{"compound": "wurtzite ZnO", "space_group": "P63mc", "system": "Ag on Zn's site next to In on Zn's site, charge +1, spin 1/2, about C1 symmetry, nucleus: Ag with 4 O at 2.06 to 2.38 Å, part of the defect and with the most spin", "method": "DD-PBE0 on HSE06 geometries", "remark": "transition-metal guests' couplings missed their lab check; the orbital term is left out, and may be large", "Fermi contact term a for ¹⁰⁷Ag [MHz]": 50.1, "b(¹⁰⁷Ag) (A∥ = a + 2b) [MHz]": 25.8}
{"compound": "β-Ga2O3", "space_group": "C2/m", "system": "Ag on Ga's site, charge -1, spin 1/2, on the Ga site with 6 O at a mean 2.00 Å, about C1 symmetry, nucleus: Ag with 6 O at 2.08 to 2.41 Å, part of the defect and with the most spin", "method": "r2SCAN on HSE06 geometries", "remark": "transition-metal guests' couplings missed their lab check; the orbital term is left out, and may be large", "Fermi contact term a for ¹⁰⁷Ag [MHz]": 101, "b(¹⁰⁷Ag) (A∥ = a + 2b) [MHz]": 32.5}